1. AgHfNbC (space group P2/m): DFT (r2SCAN) mean distance from the Ag site to its 12 nearest neighbours 3.101 Å
2. Fe₂Au₆Ag (space group C2/m): DFT-PBEsol mean distance from the Ag site to its 12 nearest neighbours 2.821 Å